Calculated properties

r²SCAN run on PtCu3Be4 in I4/mmm, (116) surface finished: work function = 4.79 eV
r²SCAN run on Hf2TcB2 (2 0 1) in P4/mbm, no. 127 finished: work function = 4.19 eV
r²SCAN run on YSi3 (3 0 1) in I4/mmm, no. 139 finished: work function = 3.95 eV
PBEsol run on Nb6AlSn (2 0 1) in Pm-3, no. 200 finished: work function = 4.10 eV
r²SCAN run on W5B2C4 (10-11) in P6_3/mmc, no. 194 finished: work function = 5.08 eV
r²SCAN run on Ge7Se (1 0 1) in P2/m, no. 10 finished: work function = 4.90 eV
r²SCAN run on SrGe8 (0001) in P-3m1, no. 164 finished: work function = 2.05 eV
PBEsol run on Ta2OsAl3 (10-11) in P6_3/mmc, no. 194 finished: work function = 4.39 eV
r²SCAN run on PrOs4B4 (1 0 0) in P4_2/n, no. 86 finished: work function = 5.09 eV
r²SCAN run on Ag2AuGe2Si3P6 (1 1 0) in I-42m, no. 121 finished: work function = 5.21 eV
r²SCAN+rVV10 run on Sr5Al2Sb6 (0 4 1) in Pbam, no. 55 finished: work function = 3.95 eV
r²SCAN run on Li3Ag2F4 (01-16) in P-3m1, no. 164 finished: work function = 4.90 eV